DFT results

| compound | space group | theory | average Ta Bader charge [e] | average Fe Bader charge [e] | average Si Bader charge [e] |
|---|---|---|---|---|---|
| FeSi3Ta4 | I4/mcm, No. 140 | r²SCAN | 0.82 | 0.13 | -1.14 |